First-principles data

At the r²SCAN level, tetragonal intermetallic LuNi$_{4}$Al$_{8}$ [I4/mmm] shows a density of 5.73 g/cm³, a cohesive energy of 4.59 eV/atom and a states at Fermi level of 0.32 per eV per atom.